First-principles data

Calculations on the (010) facet of CaAl2O4 (monocalcium aluminate) [P2_1/m, monoclinic] with r2SCAN+rVV10 yield an E_vac − E_VBM of 5.63 eV.
Calculations on the (010) facet of In2SiS3 [P-1, triclinic] with r2SCAN+rVV10 yield an E_vac − E_VBM of 4.97 eV.
Calculations on the (20-1) facet of Ag4In3Sb(SeO4)8 [C2/m, monoclinic] with r²SCAN yield an E_vac − E_VBM of 6.01 eV.
Calculations on the (10-14) facet of FeIn(BO3)2 [R-3, rhombohedral] with r2SCAN+U yield an E_vac − E_VBM of 7.07 eV.
With r2SCAN+rVV10, we obtain for the (11-20) surface of 4H-SiC [P63mc] an E_vac − E_VBM of 5.64 eV. Measurements on SiC (phase not stated) find an ionisation energy of 6.46 eV (p-type; sum of electron affinity and band gap).
With r²SCAN, we obtain for the (001) facet of Bi4B6O15 [C2/c, monoclinic] an E_vac − E_VBM of 7.00 eV.
With r2SCAN+U+rVV10, we obtain for the (0001) facet of O1-nickel dioxide (no spin) an E_vac − E_VBM of 8.77 eV.
With r2SCAN+rVV10, we obtain for the (001) surface of KAlTe2 [C2/c] an E_vac − E_VBM of 5.02 eV.
Calculations on the (110) facet of TiGe2O6 [P4_2/mnm, tetragonal] with r2SCAN+rVV10 yield an E_vac − E_VBM of 8.06 eV.
With LDA, we obtain for the (0001) facet of Li2ZrN2 (lithium zirconium nitride) [P-3m1, trigonal] an E_vac − E_VBM of 2.64 eV.
Calculations on the (120) facet of Zn5Se4S [I-4, tetragonal] with r²SCAN yield an E_vac − E_VBM of 6.02 eV.
With r²SCAN, we obtain for the (001) facet of Cs2AgTaS4 (cesium silver tantalum sulfide) [Fddd, orthorhombic] an E_vac − E_VBM of 4.69 eV.
Calculations on the (001) facet of Ca3Al2O6 (tricalcium aluminate) [I4/mmm, tetragonal] with r²SCAN yield an E_vac − E_VBM of 4.43 eV.
With r²SCAN, we obtain for the (011) facet of CaGa2Te4 (calcium gallium telluride) [Cccm, orthorhombic] an E_vac − E_VBM of 5.77 eV.
Calculations on the (110) facet of clinopyroxene CaMnGe2O6 with r2SCAN+U yield an E_vac − E_VBM of 5.84 eV.
With r²SCAN, we obtain for the (100) facet of CaSnSiO5 [C2/c, monoclinic] an E_vac − E_VBM of 6.67 eV.